1. InSiTe3 in P-31m, interstitial O atom: r2SCAN+rVV10, against HSE06's band edges donor ionization energy ΔED from the conduction band edge 0.79 eV, acceptor level above the VBM 0.73 eV, depth of the deepest CTL from the closest band edge 0.23 eV
2. Ca2GdO3 in P-3m1, interstitial C atom: DFT-r2SCAN relaxation volume Ω_rel of an interstitial carbon atom 16.6 Å^3, C-induced change in net cell magnetic moment (one atom added) 1.57 μ_B
3. Ca7TiIr16O48 in C2/m: DFT-r2SCAN V/N 12.4 Å3/atom
4. Pr15LuI16O80 in C2: DFT-HSE06 (remark: 4f levels left out) calculated band gap 3.16 eV